First-principles data

We ran DFT-PBEsol on Pd2Bi (Cmc21) and found that its volume is 18.5 Å³ per atom. When a MoCS(010) slab (Cmc21) (d_slab = 10.1 Å) is calculated with DFT-r2SCAN (remark: doubtful: it includes the strain energy of another functional's geometry), the surface energy is -0.48 J/m². When the (100) surface of Fe2NiAs (I4/mmm) (5.2 Å film) is calculated with DFT-r2SCAN, the mean distance to the nearest neighbour is 2.457 Å, the distance between the film's outermost nuclei is 3.539 Å and the shortest distance between two atoms is 2.344 Å. We ran DFT-r2SCAN on ThCr2Si2-type RbCo2Se2 (I4/mmm) and found that its magnetic moment is 0.99 μB per atom. We ran SevenNet-l3i5 (machine-learned potential) on Mg2TaN3 (Cmc21) and found that its volume is 13.5 Å³ per atom. We ran DFT-r2SCAN on Cu substituting for Fe in BaFeAl3 (Pm-3m) (1 in 7) and found that its density of states within about 0.4 eV of the Fermi level is 0.370 states/eV per atom. We ran DFT (LDA) on Mn2Ga2Sn (P-3m1) and found that its density of states within about 0.2 eV of the Fermi level is 0.769 states/eV per atom, its spin polarisation near the Fermi level is -55.30 % and its largest spin moment on one atom is 2.600 μB. When ordered Hg0.25Zn0.75S0.25Te0.75 (Amm2) is calculated with DFT-PBEsol, the formation energy is -0.38 eV per atom. We ran HISS on a Sc atom occupying a Hf lattice site in HfNiAl5 (P4/mmm) (on 1 of 4 sublattice sites) and found that its density of states within about 0.4 eV of the Fermi level is 0.263 states/eV per atom. We ran DFT-PBEsol on Cs2AgAuCl5F (Fmm2) and found that its formation energy is -1.25 eV per atom. We ran PET-OMat-S (machine-learned potential) on Ni substituting for Cu (site 2 of 3) in eta2-AlCu (C2/m) (1 in 15) and found that its substitution energy is -0.96 eV. When ordered Sr2.5Ca0.5Sn5 (Amm2) is calculated with DFT-r2SCAN, the formation energy is -0.62 eV per atom. When an As atom occupying an Al lattice site in L21 TaCo2Al (on 1 of 8 sublattice sites) is calculated with PBEsol+DMFT, the largest lasting moment of a d shell in the paramagnet is 0.519 μB and the largest instantaneous moment of a d shell is 1.462 μB. When ZrTi2Si2 (P4/mbm) is calculated with DFT-r2SCAN, the volume is 16.3 Å³ per atom. When a sheet of Sn3S3Se2Te (Cm) (2 layers) is calculated with r²SCAN+D3(BJ) (remark: doubtful), the ionization energy is 5.90 eV. When La6GeTe5 (C2/m) is calculated with DFT-r2SCAN, the shortest distance between two atoms is 3.053 Å.